{"compound": "bare (0001)-oriented ruthenium surface", "system": "C atom (in C6H18N3Si; bonded to 3 H and N; C-N 1.48 Å; one of 5 alike) of reacted SiH(NMe2)3 (split into C6H18N3Si (on Ru) and H (on Ru)), coverage 0.99 × 10¹⁴ cm⁻²", "method": "r2SCAN ΔSCF on r2SCAN+rVV10 geometries", "remark": "not checked against measurements; other products may be lower", "C 1s binding energy shift with respect to C bound to 3 H and one N in gaseous tris(dimethylamino)silane after addition of the adsorbate-free substrate's work function [eV]": -0.63, "initial-state part of the C 1s shift (relative to C bonded to 3 H and N in gaseous SiH(NMe2)3, after adding the adsorbate-free surface's work function) [eV]": 1.82, "final-state (screening) part of the C 1s shift (relative to C bonded to 3 H and N in gaseous SiH(NMe2)3, after adding the adsorbate-free surface's work function) [eV]": -2.45}
{"compound": "α-cristobalite SiO2(101) with 4.9 single silanols per nm²", "system": "C atom (in C10H23MoN3; bonded to 2 H and N) of the adsorbed product of the step O-Mo(NtBu)2(NMe2)* + O → O-Mo(NtBu)2(NMeCH2)* + OH (earlier: Mo(NtBu)2(NMe2)2 binds at O-H and loses NMe2 as HNMe2), coverage 0.61 per nm²", "method": "r2SCAN ΔSCF on r2SCAN+rVV10 geometries", "remark": "not checked against measurements; the product may have lower forms; less sure, as electrons probably drifted into a level that the hole pulls down", "core-level C 1s binding-energy shift (relative to C bonded to 3 H and N in gaseous Mo(NtBu)2(NMe2)2) [eV]": -0.12, "final-state (screening) part of the C 1s shift (relative to C bonded to 3 H and N in gaseous Mo(NtBu)2(NMe2)2) [eV]": -2.15}
{"compound": "clean monoclinic HfO₂(001) surface", "system": "C atom (bonded to 2 H, O and C) of intact adsorbed EtOH, coverage 0.95 × 10¹⁴ cm⁻²", "method": "PBEsol ΔSCF on r2SCAN+rVV10 geometries", "remark": "not checked against measurements; the surface is metastable, as it has a lower form; at best metastable, as a reacted form is lower", "core-level C 1s binding-energy shift (relative to C bonded to 2 H, O and C in gaseous EtOH) [eV]": 0.15}